Within HSE06, Ti4N (space group #221) is found to have a density of states within about 0.4 eV of the Fermi energy of 0.726 states/eV per atom.
Within TM, Sn4SeTe3 (space group #13) (remark: doubtful: the cell's symmetry or starting geometry may have kept it from a lower structure) is found to have a calculated gap between the highest occupied and lowest unoccupied levels of 0.046 eV.
Within HSE06, Sb substituting for Pd in PdSiS3 (space group C2/m) (1 in 6) (remark: doubtful: a hybrid seldom loses a moment, so this one has probably kept a false state from its start) is found to have a calculated largest Eg near the Fermi energy of 1.270 eV, a calculated gap between the highest occupied and lowest unoccupied levels of 0.000 eV, a total spin moment ms of the cell of 0.000 μB and a highest spin magnetic moment among all atomic sites of 0.000 μB.
the (10-11) In2Ti2N surface (space group #166) (t_film = 5.4 Å) was studied in HSE06, where its calculated band-gap energy equals 0.00 eV.
Within PET-OMat-S (machine-learned potential), AgAl3AsPTe2 (space group I212121) is found to have a polycrystalline shear modulus in the Voigt-Reuss-Hill approximation of 14.22 GPa, an E_Hill of 39.25 GPa, an ω_max(Γ) of the simulation cell of 392.8 cm^-1, an AgAl3As2Te2–AgAl3P2Te2 mixing energy (P-4m2 endmembers as reference) of 0.338 meV atom⁻¹, a Poisson's ratio from the Hill-averaged bulk and shear moduli of 0.380 and a polycrystalline longitudinal sound velocity of 4.126 km s⁻¹.
A Zr dopant on a Sc site in InScGe2O7 (space group #5) (1/4 substitution) was studied in SOGGA, where its calculated largest Eg near the Fermi energy equals 2.763 eV and its calculated gap between the highest occupied and lowest unoccupied levels equals 0.000 eV.
A neutral Al vacancy defect in AlBa3N3 (space group #176) (42-atom simulation cell, with respect to the elemental phases) was studied in PBEsol, where its defect formation enthalpy ΔHf equals 5.91 eV.
A neutral N vacancy defect (next to 5 Sc and 1 Y) in InSc6YN8 (space group #12) (cell size N_atoms = 32) was studied in PBEsol, where its calculated largest Eg near the Fermi energy equals 0.642 eV and its calculated gap between the highest occupied and lowest unoccupied levels equals 0.000 eV.
Within SevenNet-0 (machine-learned potential), the (11-20) surface of KPtF6 (space group R-3) (11.2 Å film) is found to have a surface energy per unit area of 0.10 J/m2.
Within r2SCAN, neutral O in an interstitial position in CuNb3 (space group #129) (cell size N_atoms = 32) is found to have a density of states within about 0.4 eV of the Fermi energy of 0.727 states/eV per atom.
Within r2SCAN, a neutral O interstitial in UO2 (space group Fm-3m) (24-atom cell) (remark: doubtful: the cell isn't fully relaxed) is found to have a density of states within about 0.4 eV of the Fermi energy of 0.848 states/eV per atom, a spin polarization around the Fermi energy of 99.63 %, a total spin moment ms of the cell of 14 μB and a highest spin magnetic moment among all atomic sites of 1.977 μB.
Within r2SCAN, a neutral Cu vacancy defect (next to 12 Cu) in Cu7Ge (space group #225) (Ge-rich limit, 32-atom supercell) is found to have a defect formation enthalpy ΔHf of 0.86 eV.